First-principles data

When the gas-phase dissociation RhCp(PH3) → Rh(PH3) + Cp is calculated with B2GP-PLYP-D3(BJ)//ωB97X-D3(BJ) (remark: not checked against measurements; a ground state's spin is unsure), the D_0 is 2.92 eV.
When cleavage of the Ca(O2CH)–O2CH bond in gas-phase Ca(O2CH)2 is calculated with B2GP-PLYP-D3(BJ)//ωB97X-D3(BJ) (remark: not checked against measurements), the D_0 is 5.91 eV.
When the gas-phase dissociation SiHFBr → SiFBr + H is calculated with CCSD(T)//ωB97X-D3(BJ) (remark: not checked against measurements), the D_0 is 1.88 eV.
When cleavage of the IrCl–CO bond in gas-phase IrCl(CO) is calculated with B2GP-PLYP-D3(BJ)//ωB97X-D3(BJ) (remark: not checked against measurements), the D_0 is 2.73 eV.
When the gas-phase dissociation ScCl2(NEtMe) → ScCl2 + NEtMe is calculated with ωB97M-V//ωB97X-D3(BJ) (remark: not checked against measurements), the D_0 is 3.78 eV.
We ran r2SCAN-D4//ωB97X-D3(BJ) on the gas-phase dissociation 2-C5F8 → C2F5 + CF3CC (parent molecule: octafluoro-2-pentyne) (remark: not checked against measurements) and found that its D_0 is 4.98 eV.
When the gas-phase dissociation GaMe(nPr) → GaMe + nPr is calculated with CCSD(T)//ωB97X-D3(BJ) (remark: not checked against measurements), the D_0 is 1.22 eV.
When the WOCl3(C2H4) + Cl channel of gas-phase WOCl4(C2H4) dissociation is calculated with PBE0-D3(BJ)//ωB97X-D3(BJ) (remark: not checked against measurements), the D_0 is 2.70 eV.